- Ti2Pd2Sn (space group R-3m): DFT (r2SCAN) net magnetic moment μ 0.42 μB per atom
- Sr2CuAu3Al4 intermetallic (space group P-4m2): DFT (r2SCAN) Fermi-level density of states 0.46 per eV per atom
- Ba2PoO (space group P4/nmm): hybrid DFT (HSE06) computed smallest direct band-gap energy E_g,dir 2.40 eV, computed band gap in the presence of spin-orbit coupling 1.70 eV, computed minimum vertical band gap in the presence of SOC 1.70 eV
- SrIr2 intermetallic (space group P6_3/mmc): DFT (r2SCAN) Re ε_r at 633 nm wavelength -5.5, imaginary part of the relative permittivity at 633 nm 27
- Ba2Mg3AlSn4 intermetallic (space group P-4m2): DFT (r2SCAN) absorption cross section per unit volume of a small sphere in water from 400 to 700 nm 11 μm²/μm³, absorption cross section per unit volume of a small sphere in water from 700 to 1350 nm 6.7 μm²/μm³
- zirconium molybdate phosphate (Zr2MoO4(PO4)2) (space group Pbcn): DFT (r2SCAN) r²SCAN bandgap excluding SOC 3.64 eV
- Sc3Hf4TiN8 (scandium hafnium titanium nitride) (space group R-3m): DFT (r2SCAN) bulk elastic modulus 249 GPa
- SrLa2Cu2O6 (strontium lanthanum copper oxide) (space group I4/mmm): DFT (r2SCAN) net magnetic moment μ 0.00 μB per atom
- lead-tin yellow type I (Pb2SnO4) (space group P4_2/mbc): DFT (r2SCAN) average Bader charge of Pb 1.30 e, average Bader charge of Sn 2.53 e, average Bader charge of O -1.28 e
- Fe4Al3 intermetallic (space group I4/mmm): DFT (r2SCAN) Re ε_r at 633 nm wavelength -4.3, imaginary part of the relative permittivity at 633 nm 18
- Cs6ZnS4 (cesium zinc sulfide) (space group P6_3mc): r²SCAN+rVV10 shortest Zn–S distance 2.42 Å, shortest Cs–S distance 3.37 Å
- VW14Mo intermetallic (space group Cmmm): DFT (r2SCAN) Fermi-level density of states 0.35 per eV per atom
- Ce3NiPt2In3 intermetallic (space group P-62m): DFT (r2SCAN) 5d-projected local density of states at the Fermi level per eV per cerium atom 0.68, 4f-projected local density of states at the Fermi level per eV per cerium atom 2.72, 3d-projected local density of states at the Fermi level per eV per nickel atom 0.51, 5d-projected local density of states at the Fermi level per eV per platinum atom 0.13, 5s-projected local density of states at the Fermi level per eV per indium atom 0.036, 5p-projected local density of states at the Fermi level per eV per indium atom 0.57
- KNaIrF6 (potassium sodium iridium fluoride) (space group P312): DFT (r2SCAN) net magnetic moment μ 0.11 μB per atom
- Co2NiZn intermetallic (space group P4mm): DFT (r2SCAN) ⟨V_Bader⟩(Co) 11.1 Å³, ⟨V_Bader⟩(Ni) 11.4 Å³, ⟨V_Bader⟩(Zn) 11.5 Å³
- Y2CuInSe4 (yttrium copper indium selenide) (space group Cmcm): r²SCAN+rVV10 occupation n_4d per Y atom 1.8, occupation n_3d per Cu atom 9.7, centroid of the occupied Cu 3d PDOS (E_VBM = 0) -2.38 eV, occupation n_5s per In atom 1.9, centroid of the occupied In 5s PDOS (E_VBM = 0) -3.23 eV, occupation n_5p per In atom 1.0